formula; method; remark; result
Fm-3m NbN(100) on F-43m CdSe(100); r2SCAN+rVV10; -; "closest atomic contact across the interface 2.66 Å; interface dipole potential step ΔV -0.94 eV"
InTe(100)/Zr2N2S(0001) interface; r2SCAN+rVV10; this method failed a lab check: work of separation; work of separation W_sep 0.50 J/m²
Im-3m Fe(111) on P63/mmc MoTe2(0001); r2SCAN+rVV10; this method failed a lab check: work of separation; work of separation W_sep 1.21 J/m²
interface between Al(111) and ZnAl2O4(001) (spinel type); r2SCAN+rVV10 with HSE06 band edges; -; Ec − EF at the interface 2.03 eV
TiAl3 on c-BN(001); r2SCAN with HSE06 band edges; this method failed its lab check; "Ec − EF at the interface 3.41 eV; EF − Ev at the interface 2.37 eV"
interface between Ni(111) and ZnO(11−20) (wurtzite type); r2SCAN+rVV10; -; interfacial separation 1.89 Å
bilayer with GaSe on top of WTeS; r2SCAN+rVV10; -; "interlayer adhesion energy 14.90 meV/Å^2; interlayer spacing 3.456 Å; potential step due to the interface dipole -0.057 eV"
KCl(100)/ZnP2(001) interface; r2SCAN+rVV10; -; "work of separation W_sep 0.24 J/m²; closest atomic contact across the interface 2.50 Å; interface dipole potential step ΔV -1.17 eV"
interface between TiAl(101) and AlN(11−20) (wurtzite type); r2SCAN+rVV10 with HSE06 band edges; -; Ec − EF at the interface 2.51 eV
PtP2(100)/ZnAl2O4(100) interface; r2SCAN+rVV10; -; "closest atomic contact across the interface 1.62 Å; interface dipole potential step ΔV -0.27 eV"
Pnma PtGe(001) on I4/mmm Sr2ZnN2(001); r2SCAN+rVV10; this method failed a lab check: work of separation; work of separation W_sep 1.64 J/m²
rhombohedral MoS2(0001)/NaCl(100) interface; r2SCAN+rVV10 with HSE06 band edges; -; "valence band offset ΔEv (positive if lower in NaCl) 1.78 eV; conduction band offset ΔEc (positive if lower in NaCl) -3.49 eV"